First-principles data

Within r2SCAN meta-GGA, the recoil ejection of F from the surface of initially bare Cu(111), then modified (added F: 9.1 per nm²) (kick along the outward normal to the F atom, which has 3 F-Cu bonds to the surface and is outermost, 0.66 nm² cell at 0 K) is found to have a mean length of its F–Cu bonds with the surface prior to the kick of 2.06 Å, an atoms-in-molecules (AIM) charge on the kicked F before the impulse of -0.67 e and a mean Bader charge on the bonded Cu neighbors before the kick of 0.33 e.